Computed values

* clean Si0.25Ge0.75(001)-2×1, band of the umbrella of SiH3 bonded to Si (one mode per cell) at the reacting site after the step Si2H6(g) → Si2H5* + H* (at the two atoms of one dimer (bare Si and bare Si)), slab model with a cell area of 2.5 nm²: rev-vdW-DF2 (remark: not checked against measurements; the product may have lower forms) infrared intensity I_⊥ (per cell, field perpendicular to the surface plane) 8.8 km/mol
* an adatom of Y on free-standing monolayer 1T-SnS2: rev-vdW-DF2 (remark: such values missed their lab check) (+1/+2) charge transition level above the VBM -0.35 eV, (+1/+2) charge transition level below the CBM 1.83 eV, vacuum-aligned ε(+2/+1) -7.29 eV
* removal of SiH₃ from gaseous La(SiH₃)Cl₂ to leave LaCl₂: B2GP-PLYP-D3(BJ)//ωB97X-D3(BJ) (remark: not checked against measurements) BDE at 0 K 2.31 eV
* the gas-phase dissociation SbOF3 → SbOF2 + F: PBE0-D3(BJ)//ωB97X-D3(BJ) (remark: not checked against measurements) BDE at 0 K 3.46 eV